| compound | system | method | remark | result |
|---|---|---|---|---|
| amorphous indium-gallium oxide (1:5 In:Ga) | O atom (bonded to 3 Ga at 1.83 to 1.98 Å), no defects, quench #3 | HSE06 on r²SCAN geometries | such values missed their lab check; a learned potential made the glass | quadrupole coupling C_Q of ¹⁷O 4.90 MHz |
| a-Ga2O3 | O atom (bonded to 2 Ga; 2.77 Å from the defect) at an O vacancy holding one H (charge +1; as H on metal; the missing O was bonded to 3 Ga; nearest metals Ga at 1.9 Å, Ga at 2.0 Å, Ga at 2.4 Å, Ga at 2.8 Å and Ga at 3.6 Å) | HSE06 on r²SCAN geometries | such values missed their lab check; a learned potential made the glass; the sign means little, as η is near 1 | quadrupole coupling C_Q of ¹⁷O -4.86 MHz |
| amorphous phase of In-Ga-Zn-O with 2:2:1 cation stoichiometry | O atom (of a hydroxyl; neighbours In at 2.17 Å (which has 5 O), In at 2.28 Å (6 O); H at 0.970 Å; 0.97 Å from the defect) at interstitial H (charge -1; as a hydroxyl; nearest metals In at 2.6 Å, Ga at 2.7 Å, In at 2.8 Å, Ga at 2.8 Å and In at 2.8 Å) | r2SCAN | such values missed their lab check; a learned potential made the glass; metals trap two of the electrons, and in HSE06 such forms are almost never as stable as charge +1; includes a lasting rearrangement of the glass; the sign means little, as η is near 1 | quadrupole coupling C_Q of ¹⁷O -6.60 MHz; field-gradient asymmetry η 0.90 |
| amorphous gallium-zinc oxide (5:1 Ga:Zn) | O atom (bonded to 2 Ga and 1 Zn; 1.90 Å from the defect) at interstitial H (charge -1; as a hydroxyl; nearest metals Ga at 2.3 Å, Ga at 2.3 Å, Zn at 3.0 Å, Ga at 3.0 Å and Ga at 3.1 Å) | LAK on r²SCAN geometries | such values missed their lab check; a learned potential made the glass; the structure isn't a minimum in HSE06; metals trap two of the electrons | quadrupole coupling C_Q of ¹⁷O 5.93 MHz |
| amorphous In-Ga-Zn oxide (In:Ga:Zn = 1:2:1) | O atom (bonded to 1 In, 1 Ga and 1 Zn; to 1 In and 2 Ga without the defect; 3.28 Å from the defect) at interstitial H (charge -1; as a hydroxyl; nearest metals Ga at 2.4 Å, Ga at 2.5 Å, In at 3.1 Å, Ga at 3.3 Å and Ga at 3.3 Å) | r2SCAN | such values missed their lab check; a learned potential made the glass; metals trap two of the electrons, and in HSE06 such forms are almost never as stable as charge +1; includes a lasting rearrangement of the glass | quadrupole coupling C_Q of ¹⁷O 4.25 MHz; field-gradient asymmetry η 0.77 |
| amorphous gallium-zinc oxide (1:2 Ga:Zn) | O atom (bonded to 3 Zn; 3.15 Å from the defect) at interstitial H (charge -1; as H on metal; nearest metals Zn at 1.7 Å, Zn at 1.7 Å, Zn at 2.6 Å, Ga at 2.7 Å and Zn at 2.7 Å) | LAK on r²SCAN geometries | such values missed their lab check; a learned potential made the glass; usually not the lowest form at this charge | quadrupole coupling C_Q of ¹⁷O 4.50 MHz |
| amorphous indium-gallium oxide (1:1 In:Ga) | O atom (bonded to 1 In and 2 Ga; to 2 In and 1 Ga without the defect; 3.98 Å from the defect) at interstitial H (charge -1; as a hydroxyl; nearest metals Ga at 2.4 Å, In at 2.7 Å, In at 2.8 Å, Ga at 3.0 Å and Ga at 3.1 Å) | LAK on r²SCAN geometries | such values missed their lab check; a learned potential made the glass; it may ionize in a larger cell; metals trap two of the electrons, and in HSE06 such forms are almost never as stable as charge +1 | quadrupole coupling C_Q of ¹⁷O 4.26 MHz |
| amorphous In-Ga-Zn oxide (In:Ga:Zn = 1:3:6) | O atom (bonded to 2 Ga and 2 Zn; to 1 Ga and 2 Zn without the defect; 3.62 Å from the defect) at an O vacancy (charge +2; the missing O was bonded to 1 Ga and 3 Zn; nearest metals Zn at 2.0 Å, Zn at 2.1 Å, Zn at 2.1 Å, Ga at 2.5 Å and Zn at 3.2 Å) | r2SCAN | such values missed their lab check; a learned potential made the glass | quadrupole coupling C_Q of ¹⁷O -1.89 MHz; field-gradient asymmetry η 0.72 |